Computed values

formula  space group  theory  remark  photon energy at which the direct absorption coefficient reaches 1 μm⁻¹ [eV]  calculated onset energy in excess of the band gap E$_{g}$ [eV]  photon energy at which the direct absorption coefficient reaches 10 μm⁻¹ [eV]  589 nm absorption coefficient due to k-conserving transitions [per μm]  ideal solar cell efficiency for a 0.5 μm thick absorber with direct absorption only [%]
monoclinic Cs$_{2}$RbPaO$_{4}$  P2/m, No. 10  r2SCAN shifted to the HSE06 gap  -  4.28  0.77  5.32  0.00  0.3
monoclinic LiTlZnBr$_{4}$  P2$_{1}$/m, No. 11  r2SCAN shifted to the HSE06 gap + SOC  -  4.51  0.19  4.74  0.00  0.0
beta-zinc orthoarsenite  -  r2SCAN shifted to the HSE06 gap  -  5.17  0.02  5.42  0.00  0.0
tetragonal Cs$_{3}$Pb$_{2}$F$_{7}$  I4/mmm, No. 139  r2SCAN shifted to the HSE06 gap  -  4.23  0.01  5.16  0.00  0.0
S5I2O18  C2/c  r2SCAN+rVV10 shifted to the HSE06 gap  -  4.58  0.23  4.97  0.00  0.0
monoclinic SrYb(CN$_{2}$)Br$_{2}$  Cm, No. 8  r2SCAN shifted to the HSE06 gap  -  3.27  0.36  3.42  0.00  2.6
K3DyAs2S8  C2/c  r2SCAN+rVV10 shifted to the HSE06 gap  4f levels left out  3.16  0.39  3.61  0.00  2.8
Bi2CuTiO6  P21/c  r2SCAN shifted to the HSE06 gap  -  3.05  0.12  3.24  0.00  3.9
monoclinic B$_{5}$H$_{11}$ (dihydropentaborane)  P2$_{1}$/c, No. 14  r2SCAN+rVV10 shifted to the HSE06 gap  -  5.99  0.22  6.14  0.00  0.0
TbHP4O12  P21/c  r2SCAN shifted to the HSE06 gap  4f levels left out  8.41  0.70  8.94  0.00  0.0
triclinic Zr$_{2}$ON$_{2}$  P1, No. 1  r2SCAN shifted to the HSE06 gap  -  3.35  0.59  3.87  0.00  2.3
triclinic TmSc$_{3}$(BO$_{3}$)$_{4}$  P$\bar{1}$, No. 2  r2SCAN shifted to the HSE06 gap  4f levels left out  6.41  0.11  6.86  0.00  0.0
monoclinic K$_{2}$CuP$_{4}$O$_{12}$  Cc, No. 9  r2SCAN shifted to the HSE06 gap  -  4.68  0.01  6.05  0.00  0.0
monoclinic Cs$_{2}$Tl$_{2}$ZnF$_{6}$  C2/m, No. 12  r2SCAN shifted to the HSE06 gap  -  5.10  0.36  5.44  0.00  0.0
C14H18N4O2  P-1  r2SCAN+rVV10 shifted to the HSE06 gap  -  2.86  0.10  3.77  0.00  2.7
monoclinic SrPbCdO$_{2}$Cl$_{2}$  Cm, No. 8  r2SCAN shifted to the HSE06 gap  -  4.01  0.02  4.83  0.00  0.0
GdBi3O4Br4  P4mm  r2SCAN+rVV10 shifted to the HSE06 gap  -  3.82  0.90  4.32  0.00  0.4
orthorhombic LiTl$_{2}$SrBr$_{5}$  Cmc2$_{1}$, No. 36  r2SCAN+rVV10 shifted to the HSE06 gap  -  4.01  0.19  4.55  0.00  0.1
triclinic Lu$_{4}$Zr$_{3}$O$_{12}$  P$\bar{1}$, No. 2  r2SCAN shifted to the HSE06 gap  -  6.00  0.16  6.39  0.00  0.0
triclinic Rb$_{3}$LiTi$_{7}$O$_{16}$  P1, No. 1  r2SCAN shifted to the HSE06 gap  -  4.62  0.04  4.98  0.00  0.0
TlZnInCl6  P312  r2SCAN+rVV10 shifted to the HSE06 gap  -  4.38  0.16  4.61  0.00  0.0
orthorhombic MgCrVO$_{4}$  Imma, No. 74  r2SCAN+U shifted to the HSE06 gap  -  3.00  0.33  3.03  0.00  3.7
mascagnite (sulphate of ammonia)  -  r2SCAN+rVV10 shifted to the HSE06 gap  -  8.54  1.39  9.20  0.00  0.0
orthorhombic K$_{2}$Ag$_{2}$SiS$_{4}$  Fddd, No. 70  r2SCAN shifted to the HSE06 gap  -  3.89  0.57  4.18  0.00  0.3